DFT results

Within r2SCAN+rVV10, the reaction MoOCl4 → MoOCl3* + Cl* on bare Cu(100) (1.01 nm² cell) (remark: not checked against measurements) is found to have a reaction energy to the adsorbed products, relative to the separated reactants of -3.82 eV.